Compound  Theory  Remark  Mass density [g/cc]  Young's modulus [GPa]  avg. CN of cations  Mean bond distance [Å]  Energy of formation ΔE_f [eV atom⁻¹]
non-crystalline 61.3La2O3–27.4Ta2O5–11.3HfO2 (mol%)  r²SCAN+rVV10  a learned potential made the glass  6.993  82.6  6.64  2.340  -3.57